DFT results

With r2SCAN+rVV10, we obtain for Pa2PI2 (P-3m1) a nearest-neighbour Pa–P distance of 2.73 angstrom and a nearest-neighbour Pa–I distance of 3.18 angstrom.

With r2SCAN+U, we obtain for AgFeGe2O6 (C2/c, monoclinic) a germanium 4p occupation number per atom of 1.0, a band center ε_4p − E_VBM of occupied Ge states of -5.10 eV, an oxygen 2p occupation number per atom of 5.1 and a band center ε_2p − E_VBM of occupied O states of -3.41 eV.

With HSE06, we obtain for C14H17N5 (P-1, triclinic) a computed smallest direct band-gap energy Eg,dir of 3.65 eV and a computed electronic band gap Eg with SOC included of 3.65 eV.

Calculations on Ca2P2S6 (R-3, rhombohedral) with HSE06 yield a computed electronic band gap of 3.78 eV.

Calculations on Zn2InRuO6 (C2/c, monoclinic) with r2SCAN yield an electron effective mass of 6.00 m_e.

Calculations on Rh6Ga5Si (Immm, orthorhombic) with r2SCAN yield a cell volume per atom of 13.4 Å³ per atom.

With r2SCAN+rVV10, we obtain for K3BrF2 (Immm, orthorhombic) a density of states effective mass for electrons of 0.48 m_e, an effective conduction band density of states (300 K) of 8.4e+18 cm⁻³, an energy of the next conduction band above the lowest one of 1.76 eV, a valence-band hole effective mass of 1.9 m_e, a hole density-of-states effective mass of 4.3 m_e and an effective density of states in the valence band at 300 K of 2.3e+20 cm⁻³.

Calculations on CsLiTlI3 (Cmcm, orthorhombic) with r2SCAN+rVV10 yield a Li quadrupolar coupling constant CQ (absolute value) of 0.060 MHz, a frequency of the uppermost Li NQR line of 0.030 MHz, an electric field gradient Vzz at Tl of -3.61 ×10²¹ V/m² and a quadrupole asymmetry parameter for thallium of 0.28.

Calculations on thortveitite-type manganese(II) pyrophosphate (C2/m, monoclinic) with r2SCAN+U yield a magnetic moment per atom of 0.00 μB/atom.

With r2SCAN, we obtain for Sc4CuAgGa2 (R-3m, rhombohedral) (remark: metallic, and in good metals electrons carry most of the heat) a Pugh's ratio B/G of 1.88, a longitudinal elastic wave velocity (vl) of 5.31 km s⁻¹, a speed of sound (transverse waves) of 2.96 km s⁻¹, an average elastic wave velocity vm of 3.30 km s⁻¹, a Debye temperature of 370 K and a glass limit of κ_lat of 0.89 W/mK.

With r2SCAN+rVV10, we obtain for CsTlNbCl6 (C2/c, monoclinic) a b-axis hole effective mass of 3.2 m_e and a hole effective mass perpendicular to the bc plane of 3.8 m_e.

With r2SCAN, we obtain for NaGaAs (C2/m, monoclinic) a hole effective mass at 21° from the c axis of 0.29 m_e, a b-axis hole effective mass of 0.69 m_e and a hole eff. mass (9° from [101]) of 1.7 m_e.

With r2SCAN, we obtain for La2Ni3In5 (Cmc21, orthorhombic) a ρλ product along the least favorable axis of 40.4 ×10⁻¹⁶ Ω m².

With r2SCAN, we obtain for CaAgIn2 (Cmcm, orthorhombic) a CIELAB lightness L* of 82, an a* of -1, a b* value of -1 and a C*ab of 1.

With r2SCAN, we obtain for YPb2 (Cmcm) a ρλ product along the least favorable axis of 19.9 ×10⁻¹⁶ Ω m².

With r2SCAN, we obtain for the 119Sn nuclear gamma resonance (NGR) spectrum of tin(IV) sulfide (Fd-3m, cubic) a tin isomer shift referenced to SnO2 or CaSnO3 of 1.09 mm/s, a Sn Mössbauer ΔEQ of 0.11 mm/s, an electric field gradient Vzz at Sn of -1.36 ×10²¹ V/m² and a quadrupole asymmetry parameter for tin of 0.00.

Calculations on La3MoC3 (Cmcm, orthorhombic) with r2SCAN yield a spectral reflectance R(λ) at 450 nm of 42 %, a spectral reflectance R(λ) at 550 nm of 44 %, a spectral reflectance R(λ) at 633 nm of 42 % and a spectral reflectance R(λ) at 650 nm of 42 %.

Calculations on BaNi2Sn (R-3m) with r2SCAN yield a cell volume per atom of 23.2 Å³ per atom.

Calculations on NiSeS (P3m1, trigonal) with r2SCAN+rVV10 yield an unscreened Drude plasma energy of 4.09 eV, an energy of the lowest plasmon mode of 6.30 eV, a negative of the ratio of the real to the imaginary part of the permittivity at 633 nm of 0.17, an αs (opaque sample) of 40 %, a VLT (10 nm film) of 19 % and a hyperbolic bandwidth of 0.00 eV.

Calculations on Cs2SeBr2F4 (I4/mmm, tetragonal) with r2SCAN+rVV10 shifted to the HSE06 gap yield a no(589 nm) of 1.78 and a refractive index along the c axis at 589 nm of 5.17.

With r2SCAN, we obtain for Zr8Bi2S (C2/m) a shear modulus μ of 48.5 GPa, a Young's modulus of 126 GPa, a Poisson's ratio σ of 0.30, a mass density of 7.76 g cm⁻³, a bulk modulus −V(∂P/∂V) of 105 GPa and a universal anisotropy index A^U of 0.78.

With r2SCAN, we obtain for SmAu2Al2 (P4/nmm, tetragonal) a real part of the relative permittivity at 633 nm of -5.0 and an imaginary permittivity ε″ at 633 nm of 11.

With r2SCAN, we obtain for LaRh2In (P4/mmm, tetragonal) a lanthanum 5d occupation number per atom of 2.2, a lanthanum 5d band centre (filled states only, Fermi level at zero) of -3.29 eV, a lanthanum 4f occupation number per atom of 0.3, a lanthanum 4f band centre (filled states only, Fermi level at zero) of -2.39 eV, a rhodium 4d occupation number per atom of 8.4 and a rhodium 4d band centre (filled states only, Fermi level at zero) of -2.55 eV.

With r2SCAN+rVV10, we obtain for RbBiSeS (R3m, rhombohedral) a cell volume per atom of 30.0 Å³ per atom.

With r2SCAN shifted to the HSE06 gap, we obtain for TlPaVO5 (C2/c, monoclinic) a computed onset energy in excess of the band gap Eg of 0.10 eV, a direct absorption onset at α = 10 μm⁻¹ of 2.44 eV, a direct contribution to the absorption coefficient at 589 nm of 0.00 per μm and an ideal solar cell efficiency for a 0.5 μm thick absorber with direct absorption only of 15.2 %.

Calculations on Pt9In2Sn (P4/mmm) with r2SCAN yield a tin 5s occupation number per atom of 1.4, a tin 5s band centre (filled states only, Fermi level at zero) of -7.84 eV, a tin 5p occupation number per atom of 2.5 and a tin 5p band centre (filled states only, Fermi level at zero) of -5.17 eV.

Calculations on HfZrSe6 (Pm) with r2SCAN+rVV10 yield a cell volume per atom of 23.8 Å³ per atom.

With r2SCAN + spin-orbit coupling, we obtain for RbTlW2O8 (P-3m1) a spin-orbit-induced spin splitting in the valence band of 0.00 meV, a linear spin-splitting coefficient for holes of 0.00 eV Å, a CB spin splitting of 0.00 meV and a conduction-band spin-splitting coefficient α of 0.00 eV Å.

With r2SCAN+U, we obtain for Na2FeF6 (I4/mmm, tetragonal) a density of states effective mass for electrons of 0.84 m_e, an effective conduction band density of states (300 K) of 1.9e+19 cm⁻³, an opposite-spin CB edge relative to the overall CB minimum of 1.94 eV, a valence-band hole effective mass of 5.0 m_e, a hole density-of-states effective mass of 6.6 m_e and an effective density of states in the valence band at 300 K of 4.2e+20 cm⁻³.

Calculations on In2GaBi2 (Ibam, orthorhombic) with r2SCAN+rVV10 yield a CIELAB lightness L* of 93, an a* of 0.00, a b* value of 0.00 and a C*ab of 0.00.

With r2SCAN, we obtain for HfZn2Al (P4/mmm) an absorption cross section per unit volume of a small sphere in water from 400 to 700 nm of 13 μm²/μm³ and an absorption cross section per unit volume of a small sphere in water from 700 to 1350 nm of 7.2 μm²/μm³.

With r2SCAN, we obtain for Mg3Rh2Pt (P-3m1, trigonal) a shear modulus μ of 68.2 GPa, a Young's modulus of 175 GPa, a Poisson's ratio σ of 0.28, a mass density of 8.80 g cm⁻³, a bulk modulus −V(∂P/∂V) of 132 GPa and a universal anisotropy index A^U of 0.32.